We ran optB88-vdW//r2SCAN+rVV10 on benzoic acid adsorbed on amorphous Al2O3 with 7.2 OH per nm² (1.11 nm² cell) (remark: not checked against measurements; includes a surface proton's move; one patch of a glass that a learned potential made; the slab has a lower form) and found that its molecular ΔE_ads (negative for binding) is -1.62 eV.